First-principles data

crystal, functional, remark, electronic reaction energy [eV], reaction free energy with each gas at 1 bar (200 °C) [eV], reaction free energy with each gas at 1 bar (300 °C) [eV], reaction free energy with each gas at 1 bar (400 °C) [eV]
the reaction MoCl4(g) + Si2H6(g) → Mo(s) + 2 SiCl2(g) + 3 H2(g), optB88-vdW//rev-vdW-DF2, "this method missed its lab check, putting depositions too far uphill", 0.17, -1.72, -2.07, -2.43